- process e⁻ + CH₃CF=CH₂ → CH₃CCH₂⁻ + F (DEA, gas phase), parent molecule: 2-fluoropropene: CCSD(T)//ωB97X-D3(BJ) (remark: not checked against measurements) thermochemical threshold at 0 K 4.65 eV
- gas-phase EI fragmentation pathway Ru(NH₂)₃ + e⁻ → [Ru(NH₂)₂]⁺ + NH₂ + 2e⁻: CCSD(T)//ωB97X-D3(BJ) (remark: not checked against measurements) thermochemical threshold at 0 K 10.57 eV
- dissociative attachment process e + IrOBr → Br + IrO⁻ in the gas phase: B2GP-PLYP-D3(BJ)//ωB97X-D3(BJ) (remark: not checked against measurements) thermochemical threshold at 0 K 1.68 eV
- gas-phase ion-pair formation e⁻ + HfCp2F2 → HfCp2F⁺ + F⁻ + e⁻: B2GP-PLYP-D3(BJ)//ωB97X-D3(BJ) (remark: not checked against measurements) thermochemical threshold at 0 K 8.70 eV
- gas-phase dissociative ionization e⁻ + HfCpH2 → HfH2⁺ + Cp + 2 e⁻: r2SCAN-D4//ωB97X-D3(BJ) (remark: not checked against measurements) thermochemical threshold at 0 K 11.79 eV
- gas-phase dissociative electron attachment e⁻ + GaMe(CF3) → GaMe + CF3⁻: PBE0-D3(BJ)//ωB97X-D3(BJ) (remark: not checked against measurements) thermochemical threshold at 0 K -0.10 eV
- electron-attachment-induced NH₂ loss from gas-phase CrO₂Cl(NH₂) giving CrO₂Cl⁻: PBE0-D3(BJ)//ωB97X-D3(BJ) (remark: not checked against measurements; the double hybrid and the other functionals disagree) thermochemical threshold at 0 K -0.72 eV
- electron-impact fragmentation of TeO₂(OH) gas into the positive ion TeO₂⁺ and the negative ion OH⁻: ωB97M-V//ωB97X-D3(BJ) (remark: not checked against measurements) thermochemical threshold at 0 K 10.67 eV
- the gas-phase dissociative ionization e⁻ + 1,3,5-C6H3F3 → C6H3F2⁺ (SMILES Fc1c[c]cc(F)c1) + F + 2 e⁻, parent molecule: 1,3,5-trifluorobenzene: B2GP-PLYP-D3(BJ)//ωB97X-D3(BJ) (remark: this method's mean absolute error is over its lab check's limit) thermochemical threshold at 0 K 14.29 eV
- gas-phase EI fragmentation pathway Mo(C₂H₄)(CO)₂ + e⁻ → [Mo(C₂H₄)(CO)]⁺ + CO + 2e⁻: r2SCAN-D4//ωB97X-D3(BJ) (remark: not checked against measurements; a ground state's spin is unsure) thermochemical threshold at 0 K 9.10 eV
- electron-attachment-induced NH₂ loss from gas-phase GeH(NH₂) giving GeH⁻: PBE0-D3(BJ)//ωB97X-D3(BJ) (remark: not checked against measurements) thermochemical threshold at 0 K 2.47 eV
- gas-phase dissociative ionization e⁻ + InCl(OMe) → InCl + OCH3⁺ (rearranged) + 2 e⁻: PBE0-D3(BJ)//ωB97X-D3(BJ) (remark: not checked against measurements) thermochemical threshold at 0 K 8.32 eV
- the gas-phase dissociative ionization e⁻ + SiH2F2 → SiHF2 + H⁺ + 2 e⁻: CCSD(T)//ωB97X-D3(BJ) (remark: not checked against measurements) thermochemical threshold at 0 K 17.72 eV
- dissociative ionization of gaseous SnCl₂(OH)₂ into SnCl(OH)₂ + Cl⁺ + 2 e⁻ by electron impact: ωB97M-V//ωB97X-D3(BJ) (remark: not checked against measurements) thermochemical threshold at 0 K 16.65 eV
- dissociative attachment process e + SnF₃(NH₂) → F + SnF₂(NH₂)⁻ in the gas phase: CCSD(T)//ωB97X-D3(BJ) (remark: not checked against measurements) thermochemical threshold at 0 K 1.50 eV
- the gas-phase dissociative electron attachment e⁻ + Mo(NtBu) → Mo⁻ + NtBu: r2SCAN-D4//ωB97X-D3(BJ) (remark: not checked against measurements; a ground state's spin is unsure) thermochemical threshold at 0 K 2.54 eV
- the gas-phase dissociative electron attachment e⁻ + GaMe(PH3) → Ga(PH3) + CH3⁻: PBE0-D3(BJ)//ωB97X-D3(BJ) (remark: not checked against measurements) thermochemical threshold at 0 K 2.50 eV
- ionizing electron collision that splits a free ReF molecule to give F + Re⁺ + 2e: ωB97M-V//ωB97X-D3(BJ) (remark: not checked against measurements; unsure, as CCSD(T) disagrees; includes a large, rough spin-orbit shift; a ground state's spin is unsure) thermochemical threshold at 0 K 12.45 eV
- gas-phase dissociative ionization e⁻ + SiMe2(OMe)2 → SiMe(OMe)2⁺ + CH3 + 2 e⁻: CCSD(T)//ωB97X-D3(BJ) (remark: not checked against measurements) thermochemical threshold at 0 K 10.00 eV
- gas-phase dissociative ionization e⁻ + WCp(CO)(NO) → W(CO)(NO) + Cp⁺ + 2 e⁻: ωB97M-V//ωB97X-D3(BJ) (remark: not checked against measurements; the double hybrid and the other functionals disagree; a ground state's spin is unsure) thermochemical threshold at 0 K 13.49 eV
- gas-phase ion-pair formation e⁻ + TiCl3(StBu) → TiCl2(StBu)⁺ + Cl⁻ + e⁻: PBE0-D3(BJ)//ωB97X-D3(BJ) (remark: not checked against measurements) thermochemical threshold at 0 K 7.83 eV
- electron-impact cracking of P(O)H gas to PO⁺ + H + 2e⁻: B2GP-PLYP-D3(BJ)//ωB97X-D3(BJ) (remark: not checked against measurements) thermochemical threshold at 0 K 11.06 eV
- the gas-phase ion-pair formation e⁻ + TaCl4(OiPr) → TaCl3(OiPr)⁺ + Cl⁻ + e⁻: ωB97M-V//ωB97X-D3(BJ) (remark: not checked against measurements) thermochemical threshold at 0 K 6.60 eV
- the gas-phase dissociative electron attachment e⁻ + C2H5Br → CH2BrCH2⁻ (as loosely held pieces) + H, parent molecule: bromoethane: B2GP-PLYP-D3(BJ)//ωB97X-D3(BJ) (remark: not checked against measurements) thermochemical threshold at 0 K 0.99 eV